[r2SCAN] La5Si2As (space group I4/mcm): magnetization = 0.094 T, spin polarisation P(E_F) = 37 %
[r²SCAN+U] CaFeTeO6 (space group P-31c): magnetization = 0.41 T